1. Na2W2O7 (#36), gap: G0W0: the Bethe-Salpeter equation (on r2SCAN's bands) binding energy of the lowest singlet exciton by the Bethe-Salpeter equation 0.733 eV, height of the first bright exciton above the lowest singlet 628 meV, separation of the lowest singlet from the first that isn't dark 144 meV, total oscillator strength of the first bright exciton 0.49 per nm³, best-polarised oscillator strength of the first bright exciton 1.5 per nm³, height of the lowest singlet exciton above the lowest triplet 44.9 meV
2. (HF)3(NF3) (#1): the Bethe-Salpeter equation (on r2SCAN's bands) binding energy of the lowest singlet exciton by the Bethe-Salpeter equation 5.335 eV, height of the first bright exciton above the lowest singlet 0.000 meV, total oscillator strength of the first bright exciton 0.34 per nm³, best-polarised oscillator strength of the first bright exciton 1.0 per nm³, height of the lowest singlet exciton above the lowest triplet 1869.4 meV
3. Zn(OH)F (R3m): the Bethe-Salpeter equation (on r2SCAN's bands) binding energy of the lowest singlet exciton by the Bethe-Salpeter equation 0.823 eV, height of the first bright exciton above the lowest singlet 0.000 meV, total oscillator strength of the first bright exciton 0.68 per nm³, best-polarised oscillator strength of the first bright exciton 1.0 per nm³, height of the lowest singlet exciton above the lowest triplet 114.9 meV
4. L-SbOF (#62): the Bethe-Salpeter equation (on r2SCAN's bands) binding energy of the lowest singlet exciton by the Bethe-Salpeter equation 0.501 eV, height of the lowest singlet exciton above the lowest triplet 574.1 meV
5. tetragonal scheelite BiVO4: the Bethe-Salpeter equation (on r2SCAN's bands) binding energy of the lowest singlet exciton by the Bethe-Salpeter equation 0.315 eV, height of the first bright exciton above the lowest singlet 0.000 meV, total oscillator strength of the first bright exciton 4.30 per nm³, best-polarised oscillator strength of the first bright exciton 6.4 per nm³, height of the lowest singlet exciton above the lowest triplet 54.6 meV
6. wolframite InNbO4: the Bethe-Salpeter equation (on r2SCAN's bands) binding energy of the lowest singlet exciton by the Bethe-Salpeter equation 0.744 eV, height of the first bright exciton above the lowest singlet 103 meV, total oscillator strength of the first bright exciton 0.77 per nm³, best-polarised oscillator strength of the first bright exciton 2.3 per nm³, height of the lowest singlet exciton above the lowest triplet 96.8 meV
7. CeGeO4 (#141): the Bethe-Salpeter equation (on r2SCAN's bands) binding energy of the lowest singlet exciton by the Bethe-Salpeter equation 0.782 eV, height of the first bright exciton above the lowest singlet 0.000 meV, total oscillator strength of the first bright exciton 1.15 per nm³, best-polarised oscillator strength of the first bright exciton 1.7 per nm³, height of the lowest singlet exciton above the lowest triplet 49.2 meV
8. Rb2SrCl4 (I4/mmm): the Bethe-Salpeter equation (on r2SCAN's bands) binding energy of the lowest singlet exciton by the Bethe-Salpeter equation 1.281 eV, height of the first bright exciton above the lowest singlet 0.000 meV, total oscillator strength of the first bright exciton 3.05 per nm³, best-polarised oscillator strength of the first bright exciton 4.6 per nm³, height of the lowest singlet exciton above the lowest triplet 175.6 meV